{"formula": "single nitrogen vacancy near the interface of fully strained Al0.25Ga0.75N on (0001)-oriented GaN", "case": "interface 1: Ga-polar GaN(0001) against Al0.25Ga0.75N, site 1.6 Å into GaN with 4 Ga neighbours", "xc": "hybrid DFT (HSE06)", "remark": "one site in one model; this method missed its lab check", "A_iso(69Ga) of the atom with the highest spin population, q = +2 [MHz]": 72.7}
{"formula": "an N vacancy near the interface of Si3N4 on the polar faces of GaN", "case": "1.4 Å into the GaN from interface 1, the Ga face, (0001), of GaN against Si3N4, at a site bonded to 4 Ga", "xc": "hybrid DFT (HSE06)", "remark": "one site in one model; this method missed its lab check", "A_iso(69Ga) of the atom with the highest spin population, q = 0 [MHz]": 1156.1}